[PBE0] BeZn2SSe2 [P3m1]: calculated minimum direct energy gap = 3.733 eV
[GW (G0W0 from PBE)] BiSbS2I2 [Pmn21], uniaxially strained by +1.5% along [100], zero transverse strain: calculated minimum direct energy gap = 2.289 eV
[PBE] Pb3SSe2 [Immm]: calculated minimum direct energy gap = 0.245 eV
[AM05] delafossite copper aluminum oxide [R-3m]: calculated minimum direct energy gap = 2.597 eV
[PW91] calcium hexafluoroplatinate [R-3]: calculated minimum direct energy gap = 2.501 eV
[PBEsol] Ga3PAs2 [P3m1]: calculated minimum direct energy gap = 0.452 eV
[PBE] Pb2ZrHfO6 [Cm]: calculated minimum direct energy gap = 3.068 eV
[PBE] GeSn5N8 [Pm], strained +1.5% in shear between [001] and [010] (remark: doubtful: the cell may not be fully relaxed): calculated minimum direct energy gap = 0.169 eV